{"formula": "NbRhZn", "sg": "P6_3/mmc", "xc": "DFT (r2SCAN)", "small-sphere absorption in water over the 400–700 nm range [μm²/μm³]": 9.8, "small-sphere absorption in water over the 700–1350 nm range [μm²/μm³]": 4.5}
{"formula": "LaRuSiN", "sg": "P4/nmm", "xc": "DFT (r2SCAN)", "small-sphere absorption in water over the 400–700 nm range [μm²/μm³]": 13, "small-sphere absorption in water over the 700–1350 nm range [μm²/μm³]": 12}
{"formula": "K8BaSe6", "sg": "I-42m", "xc": "r2SCAN+rVV10", "small-sphere absorption in water over the 400–700 nm range [μm²/μm³]": 0.77, "small-sphere absorption in water over the 700–1350 nm range [μm²/μm³]": 17}
{"formula": "Hf4C3S", "sg": "P6_3/mmc", "xc": "DFT (r2SCAN)", "small-sphere absorption in water over the 400–700 nm range [μm²/μm³]": 18, "small-sphere absorption in water over the 700–1350 nm range [μm²/μm³]": 5.6}
{"formula": "ordered W0.5Mo0.5Cr", "sg": "P4/mmm", "xc": "DFT (r2SCAN)", "small-sphere absorption in water over the 400–700 nm range [μm²/μm³]": 8.1, "small-sphere absorption in water over the 700–1350 nm range [μm²/μm³]": 3.3}
{"formula": "YNbRu2", "sg": "Fm-3m", "xc": "DFT (r2SCAN)", "small-sphere absorption in water over the 400–700 nm range [μm²/μm³]": 11, "small-sphere absorption in water over the 700–1350 nm range [μm²/μm³]": 3.5}
{"formula": "TaCoRuIr", "sg": "Pmmm", "xc": "DFT (r2SCAN)", "small-sphere absorption in water over the 400–700 nm range [μm²/μm³]": 7.2, "small-sphere absorption in water over the 700–1350 nm range [μm²/μm³]": 3.9}
{"formula": "CuZn2Ga8", "sg": "C2/m", "xc": "DFT (r2SCAN)", "small-sphere absorption in water over the 400–700 nm range [μm²/μm³]": 6.2, "small-sphere absorption in water over the 700–1350 nm range [μm²/μm³]": 2.1}
{"formula": "Sc5Pd2", "sg": "Ibam", "xc": "DFT (r2SCAN)", "small-sphere absorption in water over the 400–700 nm range [μm²/μm³]": 20, "small-sphere absorption in water over the 700–1350 nm range [μm²/μm³]": 5.5}
{"formula": "Hf2ZrNiCu2Ga3", "sg": "Amm2", "xc": "DFT (r2SCAN)", "small-sphere absorption in water over the 400–700 nm range [μm²/μm³]": 13, "small-sphere absorption in water over the 700–1350 nm range [μm²/μm³]": 4.8}
{"formula": "Ti3Rh2", "sg": "P4/mmm", "xc": "DFT (r2SCAN)", "small-sphere absorption in water over the 400–700 nm range [μm²/μm³]": 12, "small-sphere absorption in water over the 700–1350 nm range [μm²/μm³]": 5.7}
{"formula": "Ba2Pd3AgIn4", "sg": "P-4m2", "xc": "DFT (r2SCAN)", "small-sphere absorption in water over the 400–700 nm range [μm²/μm³]": 33, "small-sphere absorption in water over the 700–1350 nm range [μm²/μm³]": 4.8}
{"formula": "La2NiAu3Ga4", "sg": "P-4m2", "xc": "DFT (r2SCAN)", "small-sphere absorption in water over the 400–700 nm range [μm²/μm³]": 22, "small-sphere absorption in water over the 700–1350 nm range [μm²/μm³]": 6.2}
{"formula": "ordered Sr0.5Ca0.5LaTe2", "sg": "P2/m", "xc": "r2SCAN+rVV10", "small-sphere absorption in water over the 400–700 nm range [μm²/μm³]": 6.5, "small-sphere absorption in water over the 700–1350 nm range [μm²/μm³]": 22}
{"formula": "Er3Ni6Al2", "sg": "Im-3m", "xc": "DFT (r2SCAN)", "small-sphere absorption in water over the 400–700 nm range [μm²/μm³]": 18, "small-sphere absorption in water over the 700–1350 nm range [μm²/μm³]": 4.8}
{"formula": "DyZn", "sg": "Pm-3m", "xc": "DFT (r2SCAN)", "small-sphere absorption in water over the 400–700 nm range [μm²/μm³]": 16, "small-sphere absorption in water over the 700–1350 nm range [μm²/μm³]": 6.2}